DFT results

Compound & Symmetry & Functional & Computed band gap [eV] \\
\hline
Li$_{2}$VWO$_{6}$ & P1 & HSE06 & 2.74 \\
Sr$_{2}$CeNpP$_{4}$ & P2/m & HSE06 & 0.93 \\